- Si(100)-(2×1), with one Cl on each dimer atom, etch step (*Si)2(*SiCl)SiCl + HCl(g) → (*Si)2SiCl2 + *SiHCl (HCl breaking the Si-Si dimer bond; biaxially strained by -2%), 1.14 nm² cell: r²SCAN+rVV10 zero-point correction to the activation barrier (from the adsorbed state) -0.03 eV, zero-point correction to the transition-state energy (relative to the separated reactants) -0.02 eV, zero-point correction to the adsorption energy before reaction 0.01 eV, zero-point correction to the reaction energy (from the separated reactants to the product) 0.07 eV
- gas-phase dissociative ionization e⁻ + Si(vinyl) → Si + C2H3⁺ + 2 e⁻: r²SCAN-D4//ωB97X-D3(BJ) (remark: not checked against measurements) thermochemical threshold energy at 0 K 12.12 eV
- amorphous Si₃N₄ film surface with NH₂ and NH site densities of 4.3 and 4.3 nm⁻², respectively, Mo(CO)6 adsorbed on a full inhibitor layer of acetylacetone (enol) (bound by Hacac + NH2* → C5H7O2* + NH3; 3.4 per nm²), less one molecule per cell,, 10 Pa gas pressure, 1.16 nm² cell: transition-state theory on ωB97M-V//r²SCAN+rVV10 (remark: not checked against measurements; one patch of a glass that a learned potential made; the slab has a lower form; with estimated vibrations) log10 of the equilibrium fractional coverage by the intact molecule, ignoring reactions (250 °C) -6.4
- Sb adatom on a free-standing 1H-MoS₂ monolayer with a V_S2 column vacancy (top and bottom S of the same column missing): r²SCAN+rVV10 (remark: this method missed its lab check) binding energy (at its deepest site, against the free atom, positive if bound) 2.89 eV, energy relative to the free atom (at the transition state for passing through) 0.68 eV, energy relative to bulk Sb (at its deepest site) -0.10 eV, energy relative to bulk Sb (at the transition state for passing through) 3.47 eV, energy relative to an adatom on the pristine sheet (at its deepest site) -2.61 eV, energy relative to an adatom on the pristine sheet (at the transition state for passing through) 0.96 eV
- BF3 adsorbed on hydroxylated bixbyite Y2O3(111), with 3.1 bridging OH per nm², coverage 0.52 per nm², intact: RPBE-D3//r²SCAN+rVV10 (remark: not checked against measurements) adsorption energy (negative if bound) -2.41 eV
- bcc W(100) with one adsorbed Cl atom per cell, 161 Å² surface cell: r2SCAN (remark: not checked against measurements; the bare face reconstructs in this cell) fraction of reflected electrons that keep their in-plane wavevector 0.80, fraction of electrons reflected into another band 0.30
- free-standing (100) slab of monoclinic (P21/c) HfO₂ with 2 cation layers, pristine surface: HSE06 on r²SCAN+rVV10 geometries (remark: not checked against measurements; the k-mesh can miss a band edge) ionisation energy (mean of both faces) 8.38 eV, electron affinity (mean of both faces) 3.17 eV, theoretical band gap (counting any surface states) 5.21 eV
- amorphous InGaZnO₄ (a-InGaZnO₄), Ga atom (neighbours O at 1.83, 1.86, 1.86 and 1.87 Å; nearest metal Zn at 2.81 Å; 2.53 Å from the defect) at interstitial H (charge 0; as H on metal; nearest metals Zn at 2.0 Å, Ga at 2.3 Å, Ga at 2.5 Å, Zn at 2.6 Å and Zn at 2.7 Å): HSE06 on r²SCAN geometries (remark: a learned potential made the glass; the structure isn't a minimum in HSE06; this form is never the stable one in HSE06) net s spin on the atom (in its PAW sphere) -0.002 electrons, net p spin on the atom (in its PAW sphere) -0.002 electrons, net d spin on the atom (in its PAW sphere) 0.001 electrons
- adsorbed N atom on Ru(101̄1): rev-vdW-DF2 (remark: this method missed its lab check) formation energy (against NH3(g) and H2(g)) -0.34 eV
- clean (110) face of SnO₂ in the rutile structure, surface Sn atom (bonded to 5 O, and to Cl of the adsorbate; 1.3 Å below the adsorbate-free surface's top heavy atom) beside the adsorbed product of the step HfCl4 → HfCl3* + Cl*, at a coverage of 0.78/nm²: r²SCAN ΔSCF on r²SCAN+rVV10 geometries (remark: its lab check passed, but had no case like this; the product may have lower forms) core-level Sn 3d5/2 binding-energy shift (relative to the substrate's own line) 0.22 eV, initial-state part of the Sn 3d5/2 shift (relative to the substrate's own line) 0.13 eV, final-state (screening) part of the Sn 3d5/2 shift (relative to the substrate's own line) 0.09 eV
- cubic indium(III) antimonide (InSb) in F4̄3m, Sb_In at the (111) intrinsic stacking fault, charge state 0, relative to its bulk site: PBEsol on rescaled r²SCAN geometries (VASP) (remark: not checked against measurements; the reference site may not be converged) site energy (0.5 Å from the fault's middle towards the cation face, in hexagonal stacking) -0.063 eV, site energy (3.3 Å from the fault's middle towards the anion face, in hexagonal stacking) -0.026 eV
- cubic scandium trialuminide (Al₃Sc) in Pm3̄m, point defect Cr_{Sc}: r2SCAN (remark: not checked against measurements) formation energy relative to that of Cr's most stable site (extreme Al-rich limit, where a native defect costs no energy) 0.00 eV, formation energy relative to that of Cr's most stable site (extreme Sc-rich limit, where a native defect costs no energy) 2.12 eV, formation energy relative to that of Cr's most stable site (chemical potentials midway between their two extremes) 0.39 eV
- wurtzite AlN with Gd on 8.33% of the cation sites, stress-free, one quasi-random Al44Gd4N48 cell: PBEsol (remark: the same calculation in r2SCAN+rVV10 missed its lab check) electromechanical coupling kt² 8.9 %
- the gas-phase dissociative electron attachment e⁻ + PbS → Pb⁻ + S: r²SCAN-D4//ωB97X-D3(BJ) (remark: not checked against measurements) thermochemical threshold energy at 0 K 3.21 eV
- slab model of the tetragonal Hf₀.₅Zr₀.₅O₂ (101) surface (P42/nmc, free-standing, 5 cation layers), Miller indices referred to a 3.6 × 3.6 × 5.2 Å cell, alternating Hf and Zr planes, under -1.5% biaxial strain, clean surfaces: r²SCAN+rVV10 (remark: the same calculation in HSE06 missed its lab check; the k-mesh can miss a band edge) ionisation energy (from the bulk band edge, polarization's positive face) 7.68 eV, ionisation energy (from the bulk band edge, polarization's negative face) 7.75 eV
- α-quartz SiO2(0001) with 9.7 geminal silanols per nm², etch step (*O)2SiF2 + H2O(g) + H2O(g) → (*O)SiF2(OH) + *OH + H2O(g) (H2O breaking the Si-O back bond, with a second H2O as the proton's relay), 1.44 nm² cell: r²SCAN+rVV10 Si-O distance at the transition state (a bond that the reaction forms) 1.79 Å, O-H distance at the transition state (a bond that the reaction forms, shorter of two) 0.98 Å, O-H distance at the transition state (a bond that the reaction forms, longer of two) 1.21 Å, O-H distance at the transition state (a bond that the reaction breaks, shorter of two) 1.22 Å, O-H distance at the transition state (a bond that the reaction breaks, longer of two) 1.95 Å, Si-O distance at the transition state (a bond that the reaction breaks) 1.75 Å
- Cl-adsorbed Ag(111) (θ = 13.9 Cl/nm², initially adsorbate-free surface), 0.86 nm² supercell: r²SCAN+rVV10 (remark: a rebuilt layer, which a real surface needn't reach) mean Bader charge before the modification (lifted surface Ag bonded to 4 Cl of the added atoms) -0.02 e, mean Bader charge after the modification (lifted surface Ag bonded to 4 Cl of the added atoms) 0.57 e, mean length of the intact back bonds to Ag before the modification (lifted surface Ag bonded to 4 Cl of the added atoms) 2.883 Å, mean length of the intact back bonds to Ag after the modification (lifted surface Ag bonded to 4 Cl of the added atoms) 3.124 Å
- uncovered (0001) face of cobalt, C atom (in CH3; bonded to 3 H, and to 3 Co of the surface; one of 2 alike) of reacted Pt(MeCp)Me3 (split into C7H10Pt (on Co) and 2 × CH3 (on Co)), at a coverage of 1.19/nm²: PBEsol ΔSCF on r²SCAN+rVV10 geometries (remark: its lab check passed, but had no case like this; other products may be lower) core-level C 1s binding energy (from the Fermi level, calibrated to one measured line) 283.71 eV
- amorphous Ga2O3, O atom (of a hydroxyl; neighbours Ga at 1.89 Å (which has 4 O), Ga at 1.95 Å (5 O); H at 0.974 Å; 0.97 Å from the defect) at interstitial H (charge -1; as a hydroxyl; nearest metals Ga at 2.5 Å, Ga at 2.5 Å, Ga at 2.6 Å, Ga at 2.7 Å and Ga at 2.7 Å): LAK ΔSCF on r²SCAN geometries (remark: a learned potential made the glass; metals trap two of the electrons, and in HSE06 such forms are almost never as stable as charge +1; includes a lasting rearrangement of the glass; without the cell's charged background, about 0.2 eV higher per unit of positive charge) core-level O 1s binding-energy shift (relative to its element's mean in the defect-free film) 2.06 eV
- indium gallium oxide (amorphous, 1 In per 1 Ga), O atom (bonded to 3 In and 1 Ga at 1.87 to 2.41 Å), undefected host, quenched structure no. 4: LAK on r²SCAN geometries (remark: such values missed their lab check; a learned potential made the glass) quadrupole coupling C_Q of ¹⁷O 2.99 MHz
- non-crystalline Nb₂O₅, one H2 molecule, most stable site in a single supercell, center 2.46 Å from the nearest unperturbed host atom, shortest guest–host distance d(H–Nb) = 2.46 Å: r²SCAN+rVV10 (remark: not checked against measurements; a learned potential made the glass) solution energy (from the free gas, negative if bound) -0.17 eV, zero-point correction to the solution energy 0.12 eV
- amorphous mixed oxide of indium, gallium and zinc in the atomic proportions 2:1:2, O atom (of a hydroxyl; neighbours Zn at 1.94 Å (which has 4 O), Zn at 2.03 Å (4 O), In at 2.43 Å (6 O); H at 0.973 Å; 0.97 Å from the defect) at interstitial H (charge -1; as a hydroxyl; nearest metals Zn at 2.3 Å, In at 2.5 Å, Zn at 2.5 Å, In at 2.6 Å and Ga at 2.7 Å): r2SCAN (remark: such values missed their lab check; a learned potential made the glass; it may ionize in a larger cell; metals trap two of the electrons, and in HSE06 such forms are almost never as stable as charge +1; includes a lasting rearrangement of the glass) quadrupole coupling C_Q of ¹⁷O -5.69 MHz, field-gradient asymmetry η 0.29
- SnF₂ + O channel of gas-phase SnOF₂ dissociation: ωB97M-V//ωB97X-D3(BJ) (remark: not checked against measurements) bond dissociation energy at 0 K 1.80 eV
- gas-phase DEA channel YBr₂(NH₂) + e⁻ → YBr₂⁻ + NH₂: B2GP-PLYP-D3(BJ)//ωB97X-D3(BJ) (remark: not checked against measurements) thermochemical threshold energy at 0 K 2.63 eV
- gaseous CHF2CHF2, name: 1,1,2,2-tetrafluoroethane: CCSD(T)//ωB97X-D3(BJ) (remark: not checked against measurements; the ion is at best metastable) adiabatic electron affinity (the anion is in loosely held pieces) -0.53 eV, anion vertical detachment energy (the anion is in loosely held pieces) 4.41 eV
- V_N near the SiO₂/Si₃N₄ interface, within a-Si₃N₄, 6.2 Å beyond interface 2, first shell of 3 Si: HSE06 (remark: one site in one model) net spin moment (charge state 0) 1 μB, shortest distance across the vacancy, Si-Si (charge state 0) 2.85 Å, largest Hirshfeld spin of one atom, on Si (charge state 0) 0.58 μB
- C₂H₅ adsorbed on the Hf/N-terminated HfN(100) surface: r²SCAN+rVV10//rev-vdW-DF2 (remark: the same calculation in rev-vdW-DF2 missed its lab check; the program warned about an electronic state) formation energy (against CH4(g) and H2(g)) 0.50 eV
- cubic niobium(II) oxide (NbO) in Pm3̄m, r2SCAN-relaxed structure: LAK mean Fermi velocity 6.61 ×10⁵ m/s
- HF + GeH₂(GeH₃)₂ → GeH₂F(GeH₃) + GeH₄ (in water), 1 M undissociated species in pure water, implicit solvent only: ωB97M-V/C-PCM//B3LYP-D4 (remark: checked against only a few measurements) Gibbs energy of reaction at 25 °C -20.6 kJ/mol
- anatase titania in I4₁/amd, point defect Mg_{Ti}: r²SCAN with HSE06 band edges (remark: the host's gap is unsure; the carriers probably lie mostly on the host's atoms) transition level above valence band (+2/+1) 0.78 eV, transition level below conduction band (+2/+1) 2.85 eV
- wurtzite CdS in P63mc, Ge on Cd's site: DD-RSH-CAM distance from the Ge atom to its nearest neighbour, S (charge +2) 2.24 Å, displacement of the Ge atom from the lattice site (charge +2) 0.01 Å
- hexagonal Al₅W in P6₃22, point defect Al_{W}: r²SCAN + dilute-defect thermodynamics (remark: not checked against measurements) effective formation energy at low temperature (stoichiometric crystal) 1.55 eV